First-principles data

| Formula | Space group | System | Theory | Remark | Defect formation enthalpy ΔHf [eV] |
|---|---|---|---|---|---|
| As1 Ga5 P2 Sb2 | Cm, No. 8 | neutral As-on-Sb antisite (As_Sb) (site 1 of 2), 30-atom cell, from the pure elements | PBE | doubtful: it includes the strain energy of another functional's geometry | -0.75 |
| Hg4TiGeSe8 | C2 | neutral Se vacancy (site 3 of 4), 28-atom cell, from the pure elements | LDA | - | 1.63 |
| InAlPAs | R3m | neutral As interstitial, 28-atom cell, from the pure elements | PBEsol | - | 2.83 |
| Y2ScAlN4 | P2/m | neutral Al-on-Y antisite (site 1 of 2), 32-atom cell, from the pure elements | PBE | - | 1.64 |
| Sn2S2TeSe | P3m1 | neutral Se vacancy (site 2 of 2), 36-atom cell, from the pure elements | PET-OMat-S (machine-learned potential) | doubtful: it includes the strain energy of another functional's geometry | 0.93 |
| Ge2 Sc2 Te5 | P-3m1, No. 164 | neutral Ge-on-Te antisite (Ge_Te) (next to 3 Sc), 36-atom cell, from the pure elements | LDA | doubtful: it includes the strain energy of another functional's geometry | 3.20 |
| In2 S1 Se1 | P-3m1, No. 164 | neutral In interstitial (In_i), 32-atom cell, from the pure elements | revPBE+D3(BJ) | doubtful: it includes the strain energy of another functional's geometry | 1.18 |
| Bi1 Ga2 Se4 | P4/nnc, No. 126 | neutral Ga interstitial (Ga_i), 28-atom cell, from the pure elements | PET-OMat-S (machine-learned potential) | - | 0.25 |
| Ag (silver) | C2/m, No. 12 | neutral Ag vacancy (V_Ag) (site 1 of 2), 27-atom cell, from the pure elements | LDA | doubtful: it includes the strain energy of another functional's geometry | 1.23 |
| Al2 Mg1 | Cmcm, No. 63 | neutral Mg monovacancy (V_Mg), 36-atom cell, Al-rich | SevenNet-0 (machine-learned potential) | - | 0.43 |
| Ge2 N4 Si1 | Cc, No. 9 | neutral N monovacancy (V_N) (site 4 of 4), 28-atom cell, from the pure elements | LDA | doubtful: it includes the strain energy of another functional's geometry | 3.36 |
| Ir1 Pt7 | Cmmm, No. 65 | neutral Pt monovacancy (V_Pt) (site 2 of 3), 32-atom cell, Pt-rich | r2SCAN | doubtful: it includes the strain energy of another functional's geometry | 0.54 |
| Hf1 Si4 Ti1 Zr2 | Pm, No. 6 | neutral Si interstitial (Si_i), 32-atom cell, from the pure elements | PET-OMAD-S (machine-learned potential) | - | 3.64 |
| S1 Sb2 Se1 Te1 | - | neutral S monovacancy (V_S) in a sheet, 35-atom cell, from the pure elements | PET-OMat-S (machine-learned potential) | - | 1.02 |
| C2 Si1 Ti3 | P6_3/mmc, No. 194 | neutral Si monovacancy (V_Si), 48-atom cell, from the pure elements | PET-OMat-S (machine-learned potential) | - | 1.87 |
| Al4 Cu1 Ir1 | I422, No. 97 | neutral O in an interstitial position (O_i), 24-atom cell, from the pure elements | LDA | doubtful: it includes the strain energy of another functional's geometry | -4.65 |
| C1 N1 Nb2 | Pmm2, No. 25 | neutral Nb monovacancy (V_Nb) (next to 4 C and 2 N), 32-atom cell, from the pure elements | PET-MAD-S 1.6 (machine-learned potential) | - | 5.12 |
| CoV2O6 (cobalt metavanadate) | C2/m, No. 12 | neutral O monovacancy (v_O) (site 2 of 3), 27-atom cell, from the pure elements | PBEsol | - | 3.96 |
| O3 Rb2 Sn2 | R-3m, No. 166 | neutral O monovacancy (V_O), 28-atom cell, from the pure elements | PBE | - | 3.94 |
| Ge2 Se1 Sn1 Te2 | P3m1, No. 156 | neutral Se monovacancy (V_Se), 24-atom cell, from the pure elements | AM05 | - | 2.27 |
| 3C-germanium carbide | - | neutral Li in an interstitial position (Li_i), 54-atom cell, C-rich | PBE | - | 1.93 |
| YNbMo4 | F-43m | neutral Nb-on-Y antisite, 24-atom cell, from the pure elements | PBEsol | - | 0.15 |
| Li15 Si4 | I-43d, No. 220 | neutral Li monovacancy (V_Li) (13-fold site), 38-atom cell, Li-rich | PBE+D4 | doubtful: it includes the strain energy of another functional's geometry | 1.35 |
| In3 Te4 | Fd-3m, No. 227 | neutral Te-on-In antisite (Te_In) (6-fold site), 28-atom cell, In-rich | PBEsol | - | 1.88 |
| GaTe (gallium telluride) | - | neutral Ga monovacancy (V_Ga) in a sheet, under +2.4% of biaxial strain in its plane, 36-atom cell, Te-rich | LDA | doubtful: it includes the strain energy of another functional's geometry | 2.23 |
| Mo1 S2 Se2 Ta1 | P-6m2, No. 187 | neutral Mo-on-Ta antisite (Mo_Ta), 24-atom cell, from the pure elements | PBE+D3(BJ) | - | 0.55 |
| 3C-silicon carbide | F-43m, No. 216 | neutral Si monovacancy (V_Si), 54-atom cell, Si-rich | PET-OMAD-S (machine-learned potential) | - | 8.36 |
| InGaS2 | P-6m2 | neutral In vacancy, 32-atom cell, from the pure elements | r²SCAN+D3(BJ) | doubtful | 3.37 |
| As1 Ga2 P1 | Cm, No. 8 | neutral P monovacancy (V_P), under -0.75% of biaxial strain in the (11-20) plane ({110} on the underlying cubic axes), 36-atom cell, from the pure elements | PW91 | doubtful: it includes the strain energy of another functional's geometry | 2.72 |
| Mo1 Si4 W1 | Cmmm, No. 65 | neutral W monovacancy (V_W), 48-atom cell, from the pure elements | LDA | - | 3.32 |
| As3 Nb8 P5 | Cm, No. 8 | neutral P-on-Nb antisite (P_Nb) (site 7 of 8), 32-atom cell, from the pure elements | PBEsol | - | 4.21 |
| TaWN2 | Pmm2 | neutral W-on-Ta antisite, 32-atom cell, from the pure elements | PBEsol | - | 2.14 |